Simulation summary

Calculations on BiVSe4 (space group P3m1, #156) with PBE+D3(BJ) yield a density of states within about 0.2 eV of the Fermi energy of 0.777 states/eV per atom, a spin polarization near the Fermi level of 41.95 % and a largest local magnetic moment (spin contribution) of 1.331 μB.